Calculated properties

| Compound | Symmetry | System | Theory | Remark | Result |
|---|---|---|---|---|---|
| Hg3S2Te | C2, #5 | on the lattice of Cd3TeS2 | DD-r2SCANH | - | calculated band-gap energy 1.48 eV |
| C2GeNb4Zn | P-6m2, #187 | on the lattice of Nb4AlGeC2 | PBEsol | - | e-ph resistivity at 300 K (I ∥ ab) 50.13 μΩ-cm; phonon-limited resistivity along the c axis at 300 K 114.0 μΩ-cm; EPC constant λ 0.525; electron mean free path at 300 K 3.508 nm |
| PtSi3Ti4 | Cmmm, #65 | on the lattice of Ti4Si3Ge | optB88-vdW | - | mean density of states in a window of roughly ±0.2 eV centred on EF 0.990 states/eV per atom |
| strontium indium lead chloride (SrIn2PbCl6) | R3, #146 | - | PET-MAD-S 1.6 (machine-learned potential) | - | min. optical phonon freq. at Γ (imag. as negative) 30.40 1/cm |
| scandium cobalt carbide (ScCo3C) | Pm-3m, #221 | on the lattice of ScRh3C | PBEsol | - | mean density of states in a window of roughly ±0.2 eV centred on EF 0.825 states/eV per atom; spin polarization near EF 3.56 %; largest local spin magnetic moment μ_spin 0.982 Bohr magnetons |
| Ta2Zr3 | Fmmm | - | PBEsol | - | bulk modulus K 119 GPa |
| NPY10 | P2/m, #10 | +3% biaxial strain in the (001) plane | PET-OMat-S (machine-learned potential) | without LO-TO splitting | maximum zone-center phonon frequency (no LO-TO splitting) 352 1/cm |
| Zn3SSeTe | Cm | +3.38% shear strain between [001] and [010] | PBEsol | without LO-TO splitting | maximum zone-center phonon frequency (no LO-TO splitting) 303 1/cm |
| FHO | P212121, #19 | at 3 GPa | MACE-MPA-0+D3(BJ) (machine-learned potential) | doubtful: it relaxed to a cell whose proportions differ from the given one's by over 8% | V/N 9.0 Å^3/atom |
| potassium zirconium tantalum oxide (K2ZrTaO6) | Fm-3m, #225 | - | PBEsol | - | V/N 13.6 Å^3/atom |
| trimagnesium diphosphide (Mg3P2) | P-3m1, #164 | - | PBEsol | - | harmonic mean of the directional hole effective masses 0.297 m_0; G_VRH 30.27 GPa; isotropic Young's modulus in the Voigt–Reuss–Hill (VRH) scheme 78.50 GPa; C11 118.1 GPa; C12 55.73 GPa |
| perfluoromethane phase II | - | - | HSE06+D3 | without LO-TO splitting | maximum zone-center phonon frequency (no LO-TO splitting) 1333 1/cm |